r2SCAN+D3(BJ) run on CuAu-ordered AlGaN2 (P-4m2) finished: computed maximum gap around the Fermi energy = 3.280 eV, computed occupied-unoccupied gap = 3.280 eV
HSE run on monoclinic GeSi2N4 (Pm, #6), neutral vacancy on the nitrogen sublattice (site 1 of 8), periodic cell with 28 atoms finished: computed maximum gap around the Fermi energy = 1.192 eV, computed occupied-unoccupied gap = 0.569 eV, net spin magnetic moment per cell = 0.997 Bohr magnetons, highest spin moment of any atom = 0.190 Bohr magnetons
GGA-PBE run on TiFeO3 (R3c) finished: computed maximum gap around the Fermi energy = 0.787 eV, computed occupied-unoccupied gap = 0.086 eV
GGA-PBE run on phenacite-type Ge3N4, neutral vacancy on the nitrogen sublattice (site 1 of 2), periodic cell with 28 atoms finished: computed maximum gap around the Fermi energy = 1.360 eV, computed occupied-unoccupied gap = 0.000 eV
PW91 run on Pb2ZrTiO6 (Pmm2) finished: computed maximum gap around the Fermi energy = 2.354 eV, computed occupied-unoccupied gap = 2.354 eV
PBEsol0 run on hexagonal W3MoTe8 (P-6m2, #187) finished: computed maximum gap around the Fermi energy = 1.931 eV, computed occupied-unoccupied gap = 1.931 eV
r²SCAN run on triclinic Sr3P4 (P1, #1), neutral vacancy on the strontium sublattice (site 2 of 2), periodic cell with 28 atoms finished: computed maximum gap around the Fermi energy = 1.011 eV, computed occupied-unoccupied gap = 0.000 eV
AM05 run on ZnAl2O4 spinel finished: computed maximum gap around the Fermi energy = 4.034 eV, computed occupied-unoccupied gap = 4.034 eV